[PBEsol] orthorhombic ZnInNO [Pmc2₁], (0 1 0) surface plane, 5.8 Å thin film (remark: doubtful: the cells may differ in a second way, such as a distortion that only some of them made, so their differences needn't come from the stated change): ionization potential (IP) = 5.41 eV
[PBEsol] rhombohedral In₃Al₂P₄Sb [R3m], (112̄0) surface plane, 6.2 Å thin film: ionization potential (IP) = 5.16 eV
[HISS+SOC] monoclinic Pb₄SnS₅ [C2/m], (1 1 0) surface plane, 7.8 Å thin film: ionization potential (IP) = 5.41 eV
[rev-vdW-DF2] FrSeO2F [P21/m], (010) surface, 16.5 Å film: ionization potential (IP) = 6.56 eV
[rev-vdW-DF2] monoclinic Mg₂HgSe₃ [Cc], (0 1 0) surface plane, 19.1 Å thin film: ionization potential (IP) = 6.12 eV
[PBEsol] orthorhombic KCaClBr₂ [Cmcm], (1 0 0) surface plane, 8.4 Å thin film: ionization potential (IP) = 6.00 eV
[HSE06] KCuTe, (112̄0)-oriented film, roughly 11 angstroms thick, using the ordered phase's crystallographic axes, outermost potassium atoms replaced by sodium: ionization potential (IP) = 5.00 eV
[HSE06] orthorhombic CuFe₂S₃ [Pnma], (0 1 0) surface plane, 9.6 Å thin film: ionization potential (IP) = 6.17 eV
[PBEsol] orthorhombic Sr₂BeP₂ [Cmc2₁], (1 0 0) surface plane, 7.9 Å thin film: ionization potential (IP) = 3.84 eV
[PBEsol] monoclinic K₂Ti₂O₅ [C2/m], (0 1 0) surface plane, 7.5 Å thin film: ionization potential (IP) = 5.49 eV
[HSE06] monoclinic Ba₃Si₂As₄ [C2/c], (0 0 1) surface plane, 9.7 Å thin film: ionization potential (IP) = 4.08 eV
[LDA] orthorhombic ZrSSe [Pmn2₁], ultrathin sheet, 1 monolayer: ionization potential (IP) = 6.11 eV